{"formula": "Sn4PtRh3Ca2", "sg": "P-4m2", "xc": "DFT-r2SCAN", "volume-normalised absorption cross-section of a small spherical particle in water over 400–700 nm [μm²/μm³]": 28, "volume-normalised absorption cross-section of a small spherical particle in water over 700–1350 nm [μm²/μm³]": 5.2}
{"formula": "Ru2MgLa6", "sg": "C2/m", "xc": "DFT-r2SCAN", "volume-normalised absorption cross-section of a small spherical particle in water over 400–700 nm [μm²/μm³]": 14, "volume-normalised absorption cross-section of a small spherical particle in water over 700–1350 nm [μm²/μm³]": 5.0}